ωB97X-D3(BJ) run on metathesis reaction IrCl3 + AlI3 → IrCl2I + AlClI2 in the gas phase finished: Ir–Cl interatomic distance for the bond that reacts in the first reactant = 2.18 angstrom, Mayer bond order of the reacting Ir-Cl bond in the first reactant = 1.14, first reactant's Hirshfeld charge on iridium = 0.28 e, length of the aluminum–iodine bond that reacts in the second reactant = 2.43 angstrom, Mayer bond order (MBO) of the reactive Al–I bond in the second reactant = 1.29, q(Al) (Hirshfeld, second reactant) = 0.35 e